Experimentally, Ni2Ge (Pnma) has a formation enthalpy of -26.3 kcal/mol, or -0.38 eV/atom (298 K). Calculations on Ni$_2$Ge (P4/nmm, No. 129) with r2SCAN yield an enthalpy of formation of -0.26 eV/atom.
With SCAN, we obtain for Y$_2$TaNbO$_8$ (P2, No. 3) (remark: doubtful: it includes the strain energy of another functional's geometry) an enthalpy of formation of -3.59 eV/atom.
With r2SCAN+SOC, we obtain for Ba$_6$Zn$_2$GaIn$_3$ (Immm, No. 71) (remark: doubtful: it includes the strain energy of another functional's geometry) an enthalpy of formation of -0.37 eV/atom.
Calculations on CoIr$_5$Si$_3$ (I$\bar{4}$m2, No. 119) with HSE06 (remark: doubtful) yield an enthalpy of formation of -0.54 eV/atom.
With BEEF-vdW, we obtain for TbPtP (F-43m) an enthalpy of formation of -0.95 eV/atom.
With WC, we obtain for PdNiIn$_2$Bi (P3m1, No. 156) (remark: doubtful: it includes the strain energy of another functional's geometry) an enthalpy of formation of -0.17 eV/atom.
Calculations on MgCuZn$_2$O$_4$ (I$\bar{4}$2m, No. 121) with TM (remark: doubtful: it includes the strain energy of another functional's geometry) yield an enthalpy of formation of -1.41 eV/atom.
With BEEF-vdW, we obtain for Hg$_7$S$_2$Te$_5$ (R3m, No. 160) an enthalpy of formation of -0.02 eV/atom.